First-principles data

When the S adatom on freestanding 1L-WS2 (2H, biaxial strain ε = +2%) is calculated with DFT-HSE06, the most stable charge state for EF at midgap is 0.00 e and the one and only stable charge state is 0.00 e.
We ran rev-vdW-DF2 on a vacancy of Se in free-standing monolayer WSe2 (2H) under 4% biaxial tension and found that its most stable charge state for EF at midgap is 0.00 e.
We ran r2SCAN+rVV10 on Se on S's site in free-standing monolayer 2H-MoS2 and found that its most stable charge state for EF at midgap is 0.00 e.
We ran r2SCAN+rVV10 on Te-site Mo in free-standing 2H-MoTe2 single layer and found that its most stable charge state for EF at midgap is 0.00 e.
When Al on N's site in free-standing monolayer h-BN is calculated with DFT-HSE06 (remark: a further charge may be stable), the most stable charge state for EF at midgap is 0.00 e, the most positive thermodynamically stable charge is 1 e and the stable charge state, min. is -1 e.